Calculated properties

- Zr3RuCu2 in P-3m1: DFT (r2SCAN) states at the Fermi level per eV per atom of its element (Zr 4d) 1.06, states at the Fermi level per eV per atom of its element (Ru 4d) 0.27, states at the Fermi level per eV per atom of its element (Cu 3d) 0.19
- SbOBr in C2/m: r2SCAN+rVV10 electrons per atom (filled shells, Br 4p) 5.4, band centre from the valence band top (filled shells, Br 4p) -1.94 eV
- tetragonal La2ZrN2Te2 in No. 139: DFT (r2SCAN) elastic constant (C11) 211 GPa, elastic constant (C12) 93.7 GPa, elastic constant (C13) 30.1 GPa, elastic constant (C33) 45.2 GPa, elastic constant (C44) 39.5 GPa, elastic constant (C66) 101 GPa
- Zr2Ti5Co2Zn in P4/mbm: DFT (r2SCAN) field gradient Vzz (Zr) 5.96 ×10²¹ V/m², field gradient's asymmetry (Zr) 0.43, quadrupole coupling size (Zr) 25.4 MHz, highest NQR line (Zr) 7.36 MHz, field gradient Vzz (Co) 7.23 ×10²¹ V/m², field gradient's asymmetry (Co) 0.26
- CsNaBe2F6 in C2/c: r2SCAN shifted to the HSE06 gap refractive index at long wavelengths 1.40, electronic permittivity 1.96, refractive index at 589 nm 1.40, birefringence at long wavelengths 0.004, birefringence at 589 nm 0.004, Abbe number 110
- orthorhombic KNd2CuS4 in No. 63: DFT (r2SCAN) elastic constant (C44) 23.3 GPa, elastic constant (C55) 28.6 GPa, elastic constant (C66) 38.7 GPa
- monoclinic YPdCu in No. 12: DFT (r2SCAN) field gradient Vzz (Y) -0.97 ×10²¹ V/m², field gradient's asymmetry (Y) 0.86, field gradient Vzz (Pd) -6.09 ×10²¹ V/m², field gradient's asymmetry (Pd) 0.90, quadrupole coupling size (Pd) 97.2 MHz, highest NQR line (Pd) 26.1 MHz
- monoclinic Ta4Cr2C3P3 in No. 15: DFT (r2SCAN) net moment 0.4 μB/atom